LDA predicts that VMn2Zn in No. 123 (remark: doubtful: it includes the strain energy of another functional's geometry) has a formation energy of -0.1 eV per atom. BLYP+D3 predicts that Cu2AlGaSeTe3 in Cm (remark: doubtful: it includes the strain energy of another functional's geometry) has a formation energy of -0.4 eV per atom. HSE06 predicts that CsCdBiBr6 in P312 has a formation energy of -1.2 eV per atom. r2SCAN+rVV10 predicts that a free-standing 2D crystal of PbCdSn2S4 in No. 6 (thickness 1 layer) has a formation energy of -0.5 eV per atom. HSE06 predicts that V4Co3Ru in No. 229 has a formation energy of -0.3 eV per atom. rev-vdW-DF2 predicts that SrIr2O6 in No. 162 (remark: doubtful: it includes the strain energy of another functional's geometry) has a formation energy of -1.4 eV per atom. vdW-DF3-opt1 predicts that V7Sn in I4/mmm (remark: doubtful: it includes the strain energy of another functional's geometry) has a formation energy of 0.0 eV per atom. vdW-DF3-opt2 predicts that SrCa2Zn3 in No. 123 (remark: doubtful: it includes the strain energy of another functional's geometry) has a formation energy of -0.3 eV per atom. vdW-DF gives ZrRuGe in No. 62 (remark: doubtful: it includes the strain energy of another functional's geometry) a formation energy of -0.6 eV per atom. r2SCAN predicts that AgCuIn2Bi2 in No. 22 has a formation energy of 0.1 eV per atom. PET-OMat-S (machine-learned potential) gives FePb in No. 191 a formation energy of 0.3 eV per atom. HSE06 gives Al2B4SbAs5 in No. 8 (remark: doubtful: it includes the strain energy of another functional's geometry) a formation energy of 0.0 eV per atom.